Compound; Symmetry; Functional; Calculated bandgap energy [eV]
CaO3; P-421m; HSE06; 4.80